Calculated properties

Q: What does DFT (PBE) give for Mn$_6$SnGeC$_2$ [P4/mmm]?
A: The heat of formation is -0.08 eV per atom.

Task: estimate the AM05 result for Cd$_2$TeS [P$\bar{4}$m2].
Answer: heat of formation -0.44 eV per atom